1. SrGa2O4 [C2]: r2SCAN meta-GGA formation energy -2.42 eV per atom
2. Th2Pt4P3 [I-4m2]: r2SCAN meta-GGA formation energy -1.17 eV per atom
3. Heusler ScAu2Al: r2SCAN meta-GGA formation energy -0.73 eV per atom
4. Sc2WC2 [C2/c]: r2SCAN meta-GGA formation energy -0.57 eV per atom
5. PtVO4 [Cmmm]: r2SCAN meta-GGA formation energy -1.65 eV per atom
6. Mn4N3 [I4/mmm]: r2SCAN meta-GGA formation energy -0.54 eV per atom
7. Ti5NbFe4 [R-3m]: revTPSS formation energy -0.23 eV per atom
8. Fe13Ti7O30 [P1]: r2SCAN meta-GGA formation energy -2.28 eV per atom